Calculated properties

compound, space group, theory, density [g/cm³], cohesive energy [eV/atom]
RbLiMnO2, P-4m2, r²SCAN, 3.68, 4.00